Calculated properties

Ga3In3As4Sb2 [Pm], neutral In monovacancy (VIn) (site 3 of 3), simulation box of 24 atoms by BEEF-vdW → computed energy separation between the highest filled and lowest empty states 0.000 eV
chalcopyrite AgInS2 [I-42d], V substituting for Ag, 25% V by HSE06 hybrid DFT (remark: doubtful: the moment doesn't fit the electron count, so bands are partly filled on this k-mesh) → computed energy separation between the highest filled and lowest empty states 0.000 eV, total spin moment m_s of the cell 3.738 Bohr magnetons, largest on-site spin moment 2.720 Bohr magnetons
RbAg3Te2 [P-3m1], neutral Ag vacancy, 36-atom cell by r2SCAN meta-GGA → computed energy separation between the highest filled and lowest empty states 0.779 eV
tetragonal perovskite TiPbO3, Ru atom occupying a Pb lattice site (RuPb), 1 of 8 replaced by DFT (PBEsol) → computed energy separation between the highest filled and lowest empty states 0.442 eV
anti-ReO3 Cu3N, Ag atom occupying a Cu lattice site (AgCu), 1 of 24 replaced by DFT (PBEsol) → computed energy separation between the highest filled and lowest empty states 0.023 eV
SnSb2Te4 [R-3m], Cu atom occupying a Sn lattice site (CuSn), 1 of 4 replaced by r2SCAN+rVV10+SOC → computed energy separation between the highest filled and lowest empty states 0.000 eV
HgPbO3 [R-3], neutral Pb vacancy, 40-atom cell by HSE06 hybrid DFT → computed energy separation between the highest filled and lowest empty states 0.000 eV
Ga3Pb3Ge2SbO14 [P321], Cu atom occupying a Pb lattice site (CuPb), 1 of 6 replaced by HSE06 hybrid DFT → computed energy separation between the highest filled and lowest empty states 2.807 eV, total spin moment m_s of the cell 1 Bohr magnetons, largest on-site spin moment 0.757 Bohr magnetons
Ga6AlAsSb6 [Imm2] by DFT (PBEsol) → computed energy separation between the highest filled and lowest empty states 0.160 eV
hafnium vanadium oxide HfVO4 [P2/c] by HSE06 hybrid DFT → computed energy separation between the highest filled and lowest empty states 2.494 eV, largest on-site spin moment 0.984 Bohr magnetons
SbTe [P-3m1], Mn atom occupying a Sb lattice site (MnSb) (site 1 of 3), 1 of 18 replaced by HSE06+D3(BJ) (remark: doubtful: the moment doesn't fit the electron count, so bands are partly filled on this k-mesh) → computed energy separation between the highest filled and lowest empty states 0.000 eV, total spin moment m_s of the cell 4.998 Bohr magnetons, largest on-site spin moment 4.441 Bohr magnetons
davemaoite (CaSiO3) [Pm-3m], Y atom occupying a Ca lattice site (YCa), 12.5% Y doping by DD-RSH-CAM → computed energy separation between the highest filled and lowest empty states 0.000 eV
iron copper bismuth oxide FeCuBi2O6 [R3], neutral Cu monovacancy (VCu), simulation box of 40 atoms by DFT (PBEsol) (remark: not the ground state) → computed energy separation between the highest filled and lowest empty states 0.000 eV
ordered In0.75Ga0.25As [P3m1] by HSE03 → computed energy separation between the highest filled and lowest empty states 0.186 eV
ordered Cd0.8Hg0.2S0.6Te0.4 [Cm], Bi atom occupying a Te lattice site (BiTe) (next to 2 Cd and 2 Hg), 1 of 6 replaced by WC → computed energy separation between the highest filled and lowest empty states 0.000 eV
Ni2ScAsO6 [R3], Cd atom occupying a Sc lattice site (CdSc), 1 of 4 replaced by PBEsol+U (remark: doubtful: the cell's symmetry or starting geometry may have kept it from a lower structure) → computed energy separation between the highest filled and lowest empty states 0.000 eV
InGaN2 [Pm], Zn substituting for Ga (site 2 of 3), 1 in 6 by r2SCANh → computed energy separation between the highest filled and lowest empty states 0.000 eV
tin silicide Sn5Si7 [Pmm2], As atom occupying a Si lattice site (AsSi) (site 3 of 7), 1 of 14 replaced by r2SCAN meta-GGA → computed energy separation between the highest filled and lowest empty states 0.000 eV
delafossite CuGaO2 [R-3m], Mn substituting for Cu, 25% Mn by PBEsol+SOC → computed energy separation between the highest filled and lowest empty states 0.000 eV
MgAl2GeN4 [I-42m], neutral Al vacancy, 40-atom cell by DD-RSH-CAM → computed energy separation between the highest filled and lowest empty states 1.840 eV, total spin moment m_s of the cell 3 Bohr magnetons, largest on-site spin moment 0.572 Bohr magnetons
La-Pd-In compound LaPd6In [P4/mmm], Sn atom occupying an In lattice site (SnIn), 1 of 4 replaced by SOGGA11 → computed energy separation between the highest filled and lowest empty states 0.000 eV
titanium manganese fluoride Ti2MnF9 [P-3m1] by HSE06 hybrid DFT → computed energy separation between the highest filled and lowest empty states 0.000 eV, largest on-site spin moment 4.463 Bohr magnetons
SnPb2SeTe2 [P3m1], neutral Te self-interstitial (Te_i), simulation box of 24 atoms by DFT-LDA → computed energy separation between the highest filled and lowest empty states 0.075 eV
ordered Sn0.5Ge0.5S0.25Se1.75 [P3m1], neutral Ge antisite on the Se site (GeSe) (site 1 of 7), simulation box of 36 atoms by r2SCAN+D3(BJ) (remark: doubtful: a label or description may not fit the structure that was computed) → computed energy separation between the highest filled and lowest empty states 0.000 eV